Crystal; System; Functional; Surface energy [J/m2]
cubic trimagnesium diphosphide; (110) face; r2SCAN; 0.85